First-principles data

* Os6GaB3 [P63/mmc]: DFT (r2SCAN) formation energy per atom -0.13 eV/atom
* CaYCrO4 [No. 39]: r2SCAN+U formation energy per atom -3.20 eV/atom